First-principles data

| formula | symmetry | system | theory | remark | result |
|---|---|---|---|---|---|
| monoclinic In₄GaP₃As₂ | Cm | - | HSE06 | - | theoretical largest eigenvalue gap in the neighborhood of the Fermi level 0.956 eV; theoretical HOMO-LUMO gap 0.956 eV |
| GaAlN2 | Cm | - | HSE06 | - | theoretical largest eigenvalue gap in the neighborhood of the Fermi level 4.022 eV; theoretical HOMO-LUMO gap 4.022 eV |
| trigonal MgHgZn₂S₄ | P3m1 | N(S) (next to 1 Hg and 3 Zn), 6.25% N-doped | HSE06 | - | theoretical largest eigenvalue gap in the neighborhood of the Fermi level 2.167 eV; theoretical HOMO-LUMO gap 0.000 eV |
| tetragonal SiS2 | I-42d | neutral S vacancy, 24-atom cell | HSE06@PBE | - | theoretical largest eigenvalue gap in the neighborhood of the Fermi level 3.688 eV; theoretical HOMO-LUMO gap 3.688 eV |
| trigonal WMoSSe₃ | P3m1 | P(S), 1 out of 4 | rev-vdW-DF2 | - | theoretical largest eigenvalue gap in the neighborhood of the Fermi level 0.367 eV; theoretical HOMO-LUMO gap 0.000 eV |
| ZrCl4 | P-1 | Br substituting for Cl (1-fold site), 1 in 24 | PBE0 | - | theoretical largest eigenvalue gap in the neighborhood of the Fermi level 5.217 eV; theoretical HOMO-LUMO gap 5.217 eV |
| trigonal Li₂PbMgP₂O₈ | P-3 | N(O) (2-fold site), 12.5% N-doped | MS2 | - | theoretical largest eigenvalue gap in the neighborhood of the Fermi level 2.392 eV; theoretical HOMO-LUMO gap 1.220 eV |
| orthorhombic GaAlAs₂ | Pmn2₁ | Si(As) (next to 3 Al and 1 Ga), 1 out of 16 | LDA | - | theoretical largest eigenvalue gap in the neighborhood of the Fermi level 0.945 eV; theoretical HOMO-LUMO gap 0.000 eV |
| rhombohedral NaLiNb₂O₆ | R3 | Na(Li)×, 40-site supercell | HSEsol | - | theoretical largest eigenvalue gap in the neighborhood of the Fermi level 4.622 eV; theoretical HOMO-LUMO gap 4.622 eV |
| tetragonal Mg₄SnSi₃N₈ | P-4 | V(Mg)× (site 3 of 3), 32-site supercell | PBEsol | - | theoretical largest eigenvalue gap in the neighborhood of the Fermi level 1.993 eV; theoretical HOMO-LUMO gap 0.000 eV |
| WS₂ | - | V(W)× in a sheet, 36-site supercell | GFN1-xTB (tight binding) | - | theoretical largest eigenvalue gap in the neighborhood of the Fermi level 0.792 eV; theoretical HOMO-LUMO gap 0.700 eV |
| tetragonal CuAlSiSe₄ | I-4 | V(Al)×, 35-site supercell | HSE06 | doubtful | theoretical largest eigenvalue gap in the neighborhood of the Fermi level 0.984 eV |